{"formula": "GeO₂-on-germanium system with (001) substrate orientation", "case": "Ge dangling bond (backed by three Ge) (charge 0; spin moment 1 μB; 1.4 Å into the Ge from the interface; nearest its centre are Ge at 0.0 Å, Ge at 2.5 Å and Ge at 2.5 Å) in a stack", "xc": "PBEsol on HSE06 geometries", "remark": "atoms' shifts narrowly missed their lab check; one small model of the interface", "initial-state shift in the 2p binding energy of one germanium atom caused by the defect centered 0.0 Å away [eV]": 0.13, "defect-induced chemical shift of the germanium 2p binding energy (initial state, one atom, lower-valued of 2 environments at 2.5 Å from the defect centre) [eV]": -0.07, "initial-state Ge 2p core-level shift (CLS) in binding energy due to the defect for a single atom at 2.5 Å from its centre (higher in value of 2 inequivalent sites there) [eV]": 0.01, "initial-state shift in the 2p binding energy of one germanium atom caused by the defect centered 2.6 Å away [eV]": -0.01, "initial-state shift in the 1s binding energy of one oxygen atom caused by the defect centered 3.0 Å away [eV]": 0.22, "initial-state shift in the 1s binding energy of one oxygen atom caused by the defect centered 3.3 Å away [eV]": 0.02}
{"formula": "Al₂O₃-on-germanium system with (001) substrate orientation", "case": "Ge dangling bond (backed by three Ge) (charge +1; 0.3 Å into the Ge from the interface; nearest its centre are Ge at 0.0 Å, O at 1.8 Å and Ge at 2.5 Å) in a stack", "xc": "PBEsol on HSE06 geometries", "remark": "atoms' shifts narrowly missed their lab check; one small model of the interface; includes a wider rearrangement of the stack", "initial-state shift in the 2p binding energy of one germanium atom caused by the defect centered 0.0 Å away [eV]": 0.92, "initial-state shift in the 1s binding energy of one oxygen atom caused by the defect centered 1.8 Å away [eV]": 2.67, "defect-induced chemical shift of the germanium 2p binding energy (initial state, one atom, lower-valued of 2 environments at 2.5 Å from the defect centre) [eV]": 0.18, "mean initial-state Ge 2p core-electron binding energy shift (ΔCEBE) induced by the defect on 2 atoms lying 2.5 Å from its centre, the higher in value of 2 classes at that radius [eV]": 0.32, "initial-state shift in the 1s binding energy of one oxygen atom caused by the defect centered 2.8 Å away [eV]": -0.48, "initial-state shift in the 2p binding energy of one aluminum atom caused by the defect centered 3.0 Å away [eV]": 0.86}